DFT results

[DFT-LDA] ordered CdS0.4Se0.6 (Imm2, no. 44), (100) surface, 8.5 Å thin film: E_vac − E_VBM = 6.04 eV
[DFT (PBEsol)] V2Mn3CoSi2 (R3m), neutral Mn vacancy (site 1 of 3), 32-atom cell: near-Fermi-level density of states (DOS, window half-width ≈ 0.4 eV) = 0.565 states/eV per atom
[r2SCAN meta-GGA] K2OsRuO6 (R-3m, no. 166) (remark: doubtful): V/N = 11.9 Å^3/atom
[HSE06 hybrid DFT] Ge7SSe2Te4 (Cm, no. 8): calculated largest E_g near the Fermi energy = 0.700 eV, calculated energy gap between occupied and unoccupied states = 0.700 eV
[r²SCAN+SOC] PtS (P42/m), Ta substituting for Pt (site 1 of 3), 1 in 16 (remark: doubtful: it includes the strain energy of another functional's geometry): ΔE_sub = 0.97 eV
[r²SCAN-L] Ta4NiAl (P4/mcc, no. 124): near-Fermi-level density of states (DOS, window half-width ≈ 0.4 eV) = 0.744 states/eV per atom
[r2SCAN meta-GGA] 2H-SiC (P63mc), O substituting for C, 1 in 18: unit-cell parameter a = 3.064 Å, c-axis lattice parameter = 5.116 Å, average bond length at the dopant site (4 nearest neighbors) = 2.006 Å, change in cell volume per atom = 0.671 %
[rev-vdW-DF2] W2ReS6 (Cm, no. 8), 2D form, 2 ML: near-Fermi-level density of states (DOS, window half-width ≈ 0.2 eV) = 0.517 states/eV per atom
[HSE06 hybrid DFT] CoAs2O6 (P-31m, no. 162), (10-11) surface, 9.1 Å thin film (remark: not the ground state): calculated electronic band gap = 3.70 eV
[AM05] NbVSb4 (Cm, no. 8), Ti incorporated on the Nb sublattice, sublattice concentration 1/6 (remark: doubtful: it includes the strain energy of another functional's geometry): ΔE_sub = -0.28 eV
[HSE06 hybrid DFT] W5MoIr5Cu (Pm), V substituting for W (site 5 of 5), 1 in 10: near-Fermi-level density of states (DOS, window half-width ≈ 0.4 eV) = 0.481 states/eV per atom
[r²SCAN+SOC] HfTaGe (P4/nmm, no. 129), (101) surface, 10.2 Å thin film: work function = 3.51 eV